## Cd2CuO2Cl2 in I4/mmm
LDA results
electronic density of states near the Fermi level (within about 0.2 eV): 0.169 states/eV per atom

## Mo2TaTe8W in Pm
LDA (VWN) results
electronic density of states near the Fermi level (within about 0.4 eV): 0.339 states/eV per atom